amorphous GeS2, reaction S-S + HBr → S-Br + H-S of one molecule with one S-S bond, at one 2.06 Å bond picked for a low transition state, with the attacked S bonded to 1 S and 1 Ge, and the leaving S to 2 S at an angle of 107° to the bond, before the molecule comes / r2SCAN+rVV10 (remark: a learned potential made the glass) / Bader charge of the attacked S: -0.35 e / Bader charge of the leaving S: 0.02 e